Computed values

compound & symmetry & theory & result \\
\hline
Na₁₆Hg₃Te₈ & R-3m & r²SCAN & net magnetic moment μ 0.00 Bohr magnetons per atom \\
Ru₃Zn₂ & P-3m1 & r²SCAN & cell volume per atom 13.7 Å^3/atom \\